First-principles data

Within HSE06 hybrid DFT, a Si dangling bond (backed by two Si and one O) with added OH near the interface of HfO2/SiO2 on Si(001) (0.5 Å from the bottom SiO₂/Si(001) interface (interface 4), on the Si side) (remark: one site in one model; the site was built around H, so may be tight; a lower structure may be missing; not checked against measurements) is found to have a passivation energy with atoms taken from or released to O₂ and H₂ molecules, EF at mid-gap of Si (negative exothermic) of -4.78 eV and a passivation reaction energy ΔEr (products minus reactants, H₂O source, 1/2 H₂ by-product, EF at mid-gap of Si) of -2.17 eV.